When Rb2BaCd2Se4 (No. 12) is calculated with r2SCAN+rVV10, the Ba quadrupolar coupling magnitude is 64.7 MHz, the maximum barium nuclear quadrupole resonance (NQR) frequency is 32.4 MHz, the electric field gradient (EFG) Vzz at cadmium nuclei is -6.85 ×10²¹ V/m² and the EFG asymmetry parameter η at the Cd site is 0.31.

We ran r2SCAN+U on TlRa2Cu2CmO7 (No. 25) and found that its Cu quadrupolar coupling magnitude is 36.2 MHz and its maximum copper nuclear quadrupole resonance (NQR) frequency is 18.1 MHz.

We ran r2SCAN+U on Li6CoO4 (No. 137) and found that its O quadrupolar coupling magnitude is 1.63 MHz and its maximum oxygen nuclear quadrupole resonance (NQR) frequency is 0.486 MHz.

We ran DFT (r2SCAN) on CaBi2F8 (No. 139) and found that its Bi quadrupolar coupling magnitude is 77.7 MHz, its maximum bismuth nuclear quadrupole resonance (NQR) frequency is 13.0 MHz, its electric field gradient (EFG) Vzz at fluorine nuclei is -4.87 ×10²¹ V/m² and its EFG asymmetry parameter η at the F site is 0.94.

We ran r2SCAN+rVV10 on K2NaTaTe4 (I-42m) and found that its Na quadrupolar coupling magnitude is 1.99 MHz, its maximum sodium nuclear quadrupole resonance (NQR) frequency is 0.996 MHz, its electric field gradient (EFG) Vzz at tantalum nuclei is -2.44 ×10²¹ V/m², its EFG asymmetry parameter η at the Ta site is 0.00, its Ta quadrupolar coupling magnitude is 187 MHz and its maximum tantalum nuclear quadrupole resonance (NQR) frequency is 40.0 MHz.

We ran r2SCAN+rVV10 on KAsSeS (Cc) and found that its S quadrupolar coupling magnitude is 29.8 MHz and its maximum sulfur nuclear quadrupole resonance (NQR) frequency is 14.9 MHz.

We ran r2SCAN+U on Cs2Cu(SeO4)2 (P-1) and found that its Cu quadrupolar coupling magnitude is 49.8 MHz, its maximum copper nuclear quadrupole resonance (NQR) frequency is 24.9 MHz, its electric field gradient (EFG) Vzz at selenium nuclei is -5.23 ×10²¹ V/m² and its EFG asymmetry parameter η at the Se site is 0.85.

We ran DFT (r2SCAN) on Sr2Al3Si (No. 166) and found that its Al quadrupolar coupling magnitude is 6.43 MHz, its maximum aluminum nuclear quadrupole resonance (NQR) frequency is 1.82 MHz, its electric field gradient (EFG) Vzz at silicon nuclei is 3.30 ×10²¹ V/m² and its EFG asymmetry parameter η at the Si site is 0.00.